First-principles data

formula & case & functional & remark & effective coordination number averaged over Al sites & average bond length around aluminum [angstrom] & avg. Al partial charge (Bader) [e] & shortest interatomic distance between Al and H [angstrom] & average change in bond vectors far from the dopants [angstrom] \\
\hline
free-standing TiO$_{2}$(110) thin film (rutile, P42/mnm, 6 cation layers) & 1 Al_Ti and 1 H_i in a bare 2×1 cell of 38 Å², dopants in the first subsurface cation layer & r2SCAN+rVV10 & not checked against measurements & 5.9 & 1.905 & 2.52 & 2.27 & 0.02 \\